DFT results

Calculations on a neutral Te vacancy (site 5 of 6) in a sheet of BiIn2SbTe6 (20-atom cell, from the pure elements) with r2SCAN+rVV10 yield a formation enthalpy of 1.2 eV.
Calculations on a neutral missing Au atom in rhombohedral Rb3K2AuBi2 (R-3m) (32-atom supercell, referenced to the pure elements) with PBEsol yield a formation enthalpy of 1.3 eV.
With MS-B86bl, we obtain for neutral Ag on the Ga site in tetragonal BaMg2AgGa (I4mm) (25-atom supercell, referenced to the pure elements) (remark: doubtful: it includes the strain energy of another functional's geometry) a formation enthalpy of 0.2 eV.
Calculations on a neutral missing Hf atom (site 1 of 2) in rhombohedral BaHf4S8 (R-3m) (26-atom supercell, referenced to the pure elements) with HSE06 (remark: doubtful: it includes the strain energy of another functional's geometry) yield a formation enthalpy of 5.1 eV.
With HSE06, we obtain for a neutral missing Sn atom (next to 1 Ge and 3 Sn) in triclinic Sn5SiGe6 (P1) (24-atom supercell, referenced to the pure elements) (remark: doubtful: it includes the strain energy of another functional's geometry) a formation enthalpy of 1.9 eV.
Calculations on neutral Si on the Ge site in tetragonal ordered Ge0.5Si0.5O2 (I41md) (48-atom supercell, referenced to the pure elements) with r²SCAN yield a formation enthalpy of -3.1 eV.
With r²SCAN, we obtain for a neutral missing Co atom in tetragonal TiCoAl2 (P4/mmm) (32-atom supercell, referenced to the pure elements) a formation enthalpy of 0.9 eV.
Calculations on a neutral H interstitial in CsAcSSe (R3m) (28-atom cell, from the pure elements) with PBEsol yield a formation enthalpy of 1.6 eV.
With LDA, we obtain for a neutral missing Se atom (next to 1 Al and 1 Ga) in tetragonal In4Ga3AlSe8 (P-42m) (32-atom supercell, referenced to the pure elements) (remark: doubtful: it includes the strain energy of another functional's geometry) a formation enthalpy of 2.5 eV.
With LDA, we obtain for a neutral Sb vacancy (next to 6 Sb) in SnSb3 (Pmm2) (32-atom cell, Sn-rich) (remark: doubtful: it includes the strain energy of another functional's geometry) a formation enthalpy of 1.5 eV.
With r²SCAN, we obtain for a neutral missing Li atom in rhombohedral LiTl2TiCl6 (R-3) (40-atom supercell, referenced to the pure elements) (remark: doubtful: the run may have ended in a false, metastable or unconverged electronic or spin state) a formation enthalpy of 1.7 eV.
Calculations on a neutral Al-on-Y antisite in YGa2AlN4 (Pmm2) (32-atom cell, from the pure elements) with MACE-MPA-0 (machine-learned potential) yield a formation enthalpy of -0.2 eV.
With r²SCAN, we obtain for a neutral missing Ni atom (next to 8 Al and 6 Ni) in tetragonal Ni3CuAl2 (P4/mmm) (24-atom supercell, referenced to the pure elements) a formation enthalpy of 1.3 eV.
Calculations on a neutral H interstitial in La3IrAu (Cmcm) (30-atom cell, from the pure elements) with SevenNet-l3i5 (machine-learned potential) yield a formation enthalpy of -0.8 eV.
Calculations on neutral Sb on the Rh site in cubic VRhSb (F-43m) (24-atom supercell, referenced to the pure elements) with optPBE-vdW (remark: doubtful: it includes the strain energy of another functional's geometry) yield a formation enthalpy of 5.4 eV.
Calculations on a neutral missing Al atom (site 1 of 3) in orthorhombic TiAl5 (Cmmm) (aluminum-rich, 36 atoms/cell) with TM (remark: doubtful: it includes the strain energy of another functional's geometry) yield a formation enthalpy of 1.5 eV.
With SevenNet-l3i5 (machine-learned potential), we obtain for neutral Pt on the Mg site in hexagonal Mg3Y3PtSi2 (P-62m) (27-atom supercell, referenced to the pure elements) a formation enthalpy of -1.3 eV.
Calculations on a neutral H interstitial in YSc4InN6 (P-3m1) (36-atom cell, from the pure elements) with r²SCAN yield a formation enthalpy of 0.9 eV.
With HSE06, we obtain for a neutral missing Si atom (site 4 of 7) in orthorhombic SnSi13 (Imm2) (silicon-rich, 28 atoms/cell) (remark: doubtful: it includes the strain energy of another functional's geometry) a formation enthalpy of 2.9 eV.
Calculations on a neutral missing Nb atom (site 4 of 6) in orthorhombic Nb13Au3 (Pmmm) (niobium-rich, 32 atoms/cell) with optPBE-vdW (remark: doubtful: it includes the strain energy of another functional's geometry) yield a formation enthalpy of 2.5 eV.
With rev-vdW-DF2, we obtain for a neutral missing Pt atom (site 3 of 4) in tetragonal Pt9InSn2 (P4/mmm) (24-atom supercell, referenced to the pure elements) (remark: doubtful: it includes the strain energy of another functional's geometry) a formation enthalpy of 0.9 eV.
With MACE-MPA-0 (machine-learned potential), we obtain for neutral interstitial Rb in hcp Rb (36-atom supercell, referenced to the pure elements) a formation enthalpy of 0.6 eV.
With HSE06, we obtain for a neutral missing Ti atom (site 4 of 5) in trigonal Ti5NbC3N3 (P3m1) (48-atom supercell, referenced to the pure elements) (remark: doubtful: it includes the strain energy of another functional's geometry) a formation enthalpy of 5.5 eV.
With PBEsol, we obtain for a neutral missing Nb atom in orthorhombic NbRuAu (Cmcm) (36-atom supercell, referenced to the pure elements) a formation enthalpy of 2.9 eV.